DD-PBE0 on HSE06 geometries run on wurtzite gallium nitride (P6₃mc), F_N-F_N associate, defect charge +1, electron spin 1/2, point symmetry ~C1 (remark: this charge is never the stable one) finished: total spin-up minus spin-down population of the F atoms = 0.03 electrons, total spin-up minus spin-down population of the Ga atoms = 0.62 electrons, total spin-up minus spin-down population of the N atoms = 0.35 electrons
DD-PBE0 on HSE06 geometries run on monoclinic ZrO2 (P21/c), Nb on Zr's site next to interstitial F, charge -1, spin 1/2, about C1 symmetry finished: total spin-up minus spin-down population of the F atoms = 0.00 electrons, total spin-up minus spin-down population of the Nb atoms = 0.76 electrons, total spin-up minus spin-down population of the O atoms = 0.19 electrons, total spin-up minus spin-down population of the Zr atoms = 0.04 electrons